[r2SCAN] NH₄B₃O₅ (space group C2/c, #15): computed band gap = 6.45 eV
[r2SCAN] Mg(BF₄)F (space group C2/c, #15): computed band gap = 8.48 eV